| crystal | functional | remark | density [g/cm³] |
|---|---|---|---|
| amorphous As28Ge17Se55 | r2SCAN+rVV10 | a learned potential made the glass | 4.35 |